Calculated properties

ordered W0.5Mo0.5Se2, 2D slab, +2% in-plane biaxial strain
functional: GFN1-xTB (tight binding)
min. optical phonon freq. at Γ (imag. as negative): 85.04 1/cm

BaCaAl7Ga (space group P2), +1% biaxial strain in the (010) plane
functional: PBE
length of lattice vector a: 6.388 angstrom
length of lattice vector b: 6.294 angstrom
unit cell dimension c: 6.493 angstrom
crystal density: 3.174 g/cc
average nearest-neighbor distance: 2.821 angstrom
distance from calcium to the closest atom in its first coordination shell: 3.406 angstrom

tetragonal ordered Sr0.5Ca0.5S (space group P4/mmm, #123)
functional: WC
calculated energy gap: 2.31 eV

Ga4N (space group Pm-3m)
functional: r2SCAN
calculated energy gap: 0.00 eV